Calculated properties

crystal & space group & case & method & result \\
\hline
Zr$_{2}$Au$_{4}$Zn$_{3}$ & C2/m & - & r²SCAN & a 8.262 Å; lattice constant b 4.529 Å; unit-cell parameter c 8.559 Å; mass per unit volume 12.27 g/cm³; ⟨d$_{NN}$⟩ 2.631 Å; lattice parameter β (conventional cell) 99.76 degrees \\
Sn$_{3}$ZnS$_{4}$ & Pm-3m & - & GGA-PBEsol & a 5.589 Å; mass per unit volume 5.228 g/cm³; ⟨d$_{NN}$⟩ 2.795 Å \\
InAl$_{5}$P$_{2}$As$_{4}$ & P3m1 & at 1 GPa & HSE & a 3.994 Å; unit-cell parameter c 19.62 Å; mass per unit volume 3.745 g/cm³; ⟨d$_{NN}$⟩ 2.421 Å; distance from arsenic to the closest atom in its first coordination shell 2.428 Å; longest As bond length in the first coordination shell 2.613 Å \\
CrZnO$_{2}$ & R-3m & - & r²SCAN & a 2.937 Å; unit-cell parameter c 18.39 Å; mass per unit volume 5.419 g/cm³; ⟨d$_{NN}$⟩ 1.996 Å \\
TiPt$_{3}$S$_{4}$Se$_{4}$ & P3m1 & at 1 GPa & r2SCAN+D3(BJ) & a 3.603 Å; unit-cell parameter c 21.02 Å; mass per unit volume 7.569 g/cm³; ⟨d$_{NN}$⟩ 2.458 Å \\
Ba$_{2}$Sc$_{2}$O$_{5}$ & Pbam & at 2 GPa & HSE & a 5.931 Å; lattice constant b 11.74 Å; unit-cell parameter c 3.967 Å; mass per unit volume 5.346 g/cm³; ⟨d$_{NN}$⟩ 2.157 Å; distance from barium to the closest atom in its first coordination shell 2.661 Å \\
PbRuO$_{3}$ & P2$_{1}$/m & at 2 GPa & HSE06+D3 & a 6.504 Å; lattice constant b 3.139 Å; unit-cell parameter c 6.538 Å; mass per unit volume 9.232 g/cm³; ⟨d$_{NN}$⟩ 2.028 Å; distance from lead to the closest atom in its first coordination shell 2.315 Å \\
Mn3Al5 & Cmmm & -1.5% biaxial strain in the (001) plane & GGA-PBEsol & a 7.418 Å; lattice constant b 7.460 Å; unit-cell parameter c 3.810 Å; mass per unit volume 4.721 g/cm³; ⟨d$_{NN}$⟩ 2.578 Å; distance from manganese to the closest atom in its first coordination shell 2.542 Å \\
WIrCoCu & F-43m & at 4 GPa & GGA-PBEsol & a 5.904 Å; mass per unit volume 16.09 g/cm³; ⟨d$_{NN}$⟩ 2.556 Å; distance from iridium to the closest atom in its first coordination shell 2.556 Å; longest Ir bond length in the first coordination shell 2.556 Å; ΔV/V$_{0}$ -1.356 % \\
NaAg$_{2}$AlF$_{6}$ & Fm-3m & at 3 GPa & HSE & a 7.887 Å; mass per unit volume 5.141 g/cm³; ⟨d$_{NN}$⟩ 2.030 Å; distance from fluorine to the closest atom in its first coordination shell 1.795 Å; longest F bond length in the first coordination shell 1.795 Å; ΔV/V$_{0}$ -4.203 % \\
VAu$_{4}$ & C2/m & +2% biaxial strain in the (100) plane & r²SCAN & a 9.167 Å; lattice constant b 4.071 Å; unit-cell parameter c 6.354 Å; mass per unit volume 16.15 g/cm³; ⟨d$_{NN}$⟩ 2.839 Å; distance from vanadium to the closest atom in its first coordination shell 2.869 Å \\
Zn$_{3}$InAlSe$_{6}$ & R3 & -1.5% biaxial strain in the (0001) plane & HSE & a 6.871 Å; unit-cell parameter c 19.77 Å; mass per unit volume 5.004 g/cm³; ⟨d$_{NN}$⟩ 2.419 Å; distance from zinc to the closest atom in its first coordination shell 2.380 Å; longest Zn bond length in the first coordination shell 2.511 Å \\